Calculated properties

When 6H-SiC (P63mc) (-1% biaxial strain in the (10-10) plane) is calculated with MGGAC, the calculated energy gap is 2.70 eV. As measured, unstrained SiC (6H, P63mc) has a band gap of 2.9 eV (300 K, indirect).